{"compound": "chalcopyrite GaAlAs2(110) surface", "system": "14.0 Å thick layer", "method": "HSE06 hybrid DFT", "calculated band gap [eV]": 1.44}
{"compound": "Hf2Zr2Al3", "space_group": "No. 65", "system": "neutral point defect Al_Hf, 28-site supercell", "method": "HSE06 hybrid DFT", "electronic density of states near the Fermi level (within about 0.4 eV) [states/eV per atom]": 0.455}
{"compound": "Al5P4Sb", "space_group": "Cm", "system": "(010) surface, 7.9 Å film", "method": "HSE12s", "remark": "doubtful: it includes the strain energy of another functional's geometry", "surface energy γ [J/m2]": 0.86}
{"compound": "M-type LuTaO4", "space_group": "No. 15", "system": "point defect H_O (3-fold site), dopant: H, 12.5%", "method": "AK13", "calculated maximum bandgap in the neighbourhood of the Fermi energy [eV]": 3.086, "calculated E_gap (HOMO-LUMO) [eV]": 1.196}
{"compound": "NaHS(11-20) surface", "space_group": "No. 160", "system": "11.1 Å thick layer", "method": "HSE06 hybrid DFT", "E_vac − E_CBM [eV]": 1.90}
{"compound": "AsS2", "space_group": "No. 4", "system": "point defect Ga_S (site 3 of 8), 1-in-16 replacement", "method": "PET-OMat-S (machine-learned potential)", "remark": "doubtful: it includes the strain energy of another functional's geometry", "energy of substitution [eV]": 0.33}
{"compound": "Hf4P5", "space_group": "No. 87", "method": "TPSS", "R(589 nm) [%]": 41.33, "n at 589 nm": 3.418, "k at 589 nm": 1.946, "n at 193 nm": 1.709, "k at 193 nm": 2.329}
{"compound": "Fe3Ir(100) surface", "space_group": "No. 59", "system": "4.0 Å thick layer", "method": "HISS", "calculated band gap [eV]": 0.00}